| formula | space group | system | method | remark | mean density of states in a window of roughly ±0.2 eV centred on EF [states/eV per atom] |
|---|---|---|---|---|---|
| ScMn₄P₂ | P4₂/mnm, No. 136 | (100)-oriented surface, 13.5 Å thick film | r²SCAN | doubtful | 0.768 |